At the GGA-PBEsol level, Al3Ru4B2 (No. 123) (at the r2SCAN equilibrium geometry) shows a Fermi velocity averaged over the Fermi surface of 4.72 ×10⁵ m/s.

According to LAK, D019 lanthanum trialuminide (at the r2SCAN equilibrium geometry) has a Fermi velocity averaged over the Fermi surface of 6.24 ×10⁵ m/s.

At the r²SCAN level, AlPtCa (No. 62) (r²SCAN geometry, b < a < c setting) shows a Fermi velocity averaged over the Fermi surface of 5.75 ×10⁵ m/s.

At the HSE level, Zr5AgSb3 (P63/mcm) (r2SCAN structure) shows a Fermi velocity averaged over the Fermi surface of 4.54 ×10⁵ m/s.